We ran rev-vdW-DF2 on the reaction AlH(CH3)2Cl* + TiCl3* → Al(CH3)2Cl* + TiHCl3* on Al-terminated Al3Ti(110) (remark: further bonds break past the saddle) and found that its stretched Al-H bond length in the TS geometry (bond breaking) is 2.34 angstrom, its H-Ti separation at the saddle point for the nascent bond is 3.73 angstrom, its TS imaginary mode frequency with a frozen slab (absolute value) is 609 cm^-1, its Q_ads^TS (Bader, net) is -2.77 e and its zero-point energy correction to the forward activation energy is -0.03 eV.
When Al–H bond cleavage in AlH(N(CH3)3)* to form Al(N(CH3)3)* and H* on Ru(0001) is calculated with rev-vdW-DF2, the stretched Al-H bond length in the TS geometry (bond breaking) is 2.52 angstrom, the TS imaginary mode frequency with a frozen slab (absolute value) is 434 cm^-1, the Q_ads^TS (Bader, net) is 1.39 e and the zero-point energy correction to the forward activation energy is -0.06 eV.
We ran rev-vdW-DF2 on the reaction AlH3(N(CH3)3)* → AlH2(N(CH3)3)* + H* on Al/Ni-terminated NiAl(110) precovered with 3.2 CH2CHCH2 per nm² (0.94 nm² cell) and found that its stretched Al-H bond length in the TS geometry (bond breaking) is 2.47 angstrom, its TS imaginary mode frequency with a frozen slab (absolute value) is 351 cm^-1, its Q_ads^TS (Bader, net) is 0.05 e and its zero-point energy correction to the forward activation energy is -0.03 eV.
When the reaction AlH3Br* → AlH2Br* + H* on W(110) is calculated with rev-vdW-DF2, the stretched Al-H bond length in the TS geometry (bond breaking) is 1.93 angstrom, the TS imaginary mode frequency with a frozen slab (absolute value) is 280 cm^-1, the Q_ads^TS (Bader, net) is -0.43 e and the zero-point energy correction to the forward activation energy is -0.05 eV.